Computed values

sphalerite-type ZnO with Al occupying 8.33% of the cation sublattice and compensating vacancies occupying 4.17% of it, zero pressure, one Zn42Al4O48 SQS by r²SCAN+rVV10 → mean Bader charge of Zn 1.28 e, mean Bader charge of Al 2.56 e, mean Bader charge of O -1.34 e
zinc-blende-phase Zn0.67Mg0.33O alloyed with S on 4.17% of the anion sublattice, zero pressure, one Zn32Mg16O46S2 SQS by r²SCAN+rVV10 → mean Bader charge of Zn 1.25 e, mean Bader charge of Mg 1.73 e, mean Bader charge of O -1.43 e, mean Bader charge of S -1.01 e
Zn/W co-doped tetragonal Hf0.5Zr0.5O2 (P42/nmc) with 6.25% Zn and 6.25% W on the cation sites, zero pressure, one Hf14Zr14Zn2W2O64 SQS by r²SCAN+rVV10 → mean Bader charge of Zn 1.39 e, mean Bader charge of Hf 2.73 e, mean Bader charge of Zr 2.69 e, mean Bader charge of W 3.14 e, mean Bader charge of O -1.33 e
Ca-doped wurtzite ZnS with Ca on 41.7% of cation sites, zero pressure, one Zn28Ca20S48 SQS by r²SCAN+rVV10 → mean Bader charge of Zn 0.96 e, mean Bader charge of Ca 1.51 e, mean Bader charge of S -1.19 e
vacancy-compensated Si-doped Zn0.67Mg0.33O in the layered hexagonal phase, kept flat, with 2.08% Si and 2.08% vacancies per cation site, zero pressure, one Zn30Mg16SiO48 SQS by r²SCAN+rVV10 → mean Bader charge of Zn 1.30 e, mean Bader charge of Mg 1.74 e, mean Bader charge of Si 3.30 e, mean Bader charge of O -1.46 e
ZnO:Na,In (16.7 and 16.7 cat%, respectively), layered hexagonal structure with the layers fixed flat, zero pressure, one Zn32Na8In8O48 SQS by r²SCAN+rVV10 → mean Bader charge of Zn 1.30 e, mean Bader charge of Na 0.85 e, mean Bader charge of In 1.87 e, mean Bader charge of O -1.32 e
zinc blende ZnO with Na on 16.7% of the cation sites and B on 16.7% of the cation sites, stress-free, one quasi-random Zn32Na8B8O48 cell by r²SCAN+rVV10 → mean Bader charge of Zn 1.28 e, mean Bader charge of B 2.41 e, mean Bader charge of Na 0.86 e, mean Bader charge of O -1.40 e
rock salt ZnS with Mg on 8.33% of the cation sites, stress-free, one quasi-random Zn44Mg4S48 cell by r²SCAN+rVV10 → mean Bader charge of Zn 1.04 e, mean Bader charge of Mg 1.70 e, mean Bader charge of S -1.10 e
zinc-blende-phase Zn0.67Mg0.33O alloyed with S on 8.33% of the anion sublattice, zero pressure, one Zn32Mg16O44S4 SQS by r²SCAN+rVV10 → mean Bader charge of Zn 1.23 e, mean Bader charge of Mg 1.73 e, mean Bader charge of O -1.43 e, mean Bader charge of S -1.00 e